crystal  space group  functional  electronic density of states near the Fermi level (within about 0.2 eV) [states/eV per atom]  mean Fermi velocity ⟨v_F⟩ [10⁵ m/s]
RbSe2  I4/mmm  PBE+D3  1.224  2.306